SevenNet-l3i5 (machine-learned potential) run on tetragonal InN3ScY (P4/nmm, tetragonal), neutral Y vacancy (V(Y)), relative to the pure elements, supercell of 48 atoms finished: ΔEf = 6.95 eV
MS-B86bl run on hexagonal C3Hf2SiW2 (P63/mmc, hexagonal), Nb-on-W substitution (Nb(W)), x_Nb = 8.33% finished: electronic density of states near the Fermi level (within about 0.4 eV) = 0.342 states/eV per atom
r2SCAN+D3(BJ) run on orthorhombic FOSc (Fddd, orthorhombic), Ti-on-Sc substitution (Ti(Sc)), 1/8 substitution finished: total spin magnetic moment of the cell = 1 μB, highest spin magnetic moment among all atomic sites = 0.756 μB
vdW-DF-C09 run on orthorhombic CdSbTl(010) slab (Pnma, orthorhombic), 7.4 Å thin film finished: ionisation energy = 4.09 eV
MACE-MPA-0 (machine-learned potential) run on tetragonal CaIn7Ir2 (I4/mmm, tetragonal) finished: second-order elastic constant C44 = 28.45 GPa, polycrystalline Poisson's ratio ν (Hill average) = 0.299, longitudinal sound speed in the polycrystalline material = 3.266 km s⁻¹, polycrystalline shear wave velocity = 1.750 km s⁻¹, θD from elastic constants = 202.9 K
r2SCAN-L run on CaIn2Pd, slab model of the (001) surface, ca. 8 Å thick, outermost indium exchanged for tin finished: electronic density of states near the Fermi level (within about 0.2 eV) = 0.713 states/eV per atom
PBEsol run on magnetite (Fe3O4), C-on-O substitution (C(O)), 1/16 substitution finished: electronic density of states near the Fermi level (within about 0.4 eV) = 0.844 states/eV per atom, spin polarisation of the electronic states near the Fermi level = -78.65 %, total spin magnetic moment of the cell = 24 μB, highest spin magnetic moment among all atomic sites = 3.187 μB
HSE06 run on wolframite InTaO4 (P2/c), Lu substituting for Ta, 1 in 4 finished: calculated largest spacing between adjacent energy levels near the Fermi level = 3.320 eV, calculated energy gap between occupied and unoccupied states = 1.556 eV, total spin magnetic moment of the cell = 2 μB, highest spin magnetic moment among all atomic sites = 0.772 μB
r2SCAN run on InMgNi2, slab model of the (10-10) surface, thickness t ≈ 11 Å (ordered-cell indices), Al substitution at the outermost In sites finished: electronic density of states near the Fermi level (within about 0.2 eV) = 0.705 states/eV per atom
r2SCAN+D3(BJ) run on monoclinic AsS2Sb2 (C2/m, monoclinic), Ru-on-Sb substitution (Ru(Sb)) (3-fold site), 1/12 substitution finished: total spin magnetic moment of the cell = 0.944 μB, highest spin magnetic moment among all atomic sites = 0.496 μB
r2SCAN+rVV10 run on monoclinic ordered GeS0.125Se0.375Te0.5 (Pm, monoclinic), neutral Te vacancy (V(Te)) (site 1 of 4), relative to the pure elements, supercell of 32 atoms finished: ΔEf = 1.94 eV
HSE06 run on tetragonal ordered In0.4Ga0.4Al0.2As (I-4m2, tetragonal), Pb-on-In substitution (Pb(In)), 1/6 substitution (remark: doubtful: it includes the strain energy of another functional's geometry) finished: ΔE_sub = 1.73 eV
HSE06+D3 run on orthorhombic InS3Sc (Cmc21, orthorhombic), 2D slab, 1-layer finished: ionisation energy = 7.22 eV
r2SCAN+rVV10 run on trigonal I2La2Pb (P-3m1, trigonal), 2D slab, 1-layer finished: formation energy per atom = -1.50 eV per atom
r2SCAN run on monoclinic Cu2F2H3KO8P2 (C2/m, monoclinic), neutral H vacancy (V(H)) (1-fold site), supercell of 36 atoms (remark: doubtful: the moment doesn't fit the electron count, so bands are partly filled on this k-mesh) finished: total spin magnetic moment of the cell = 3.5 μB, highest spin magnetic moment among all atomic sites = 0.784 μB
PBEsol run on orthorhombic Cu5MgSc6(010) slab (Cmmm, orthorhombic), 20.8 Å thin film finished: electronic density of states near the Fermi level (within about 0.2 eV) = 0.778 states/eV per atom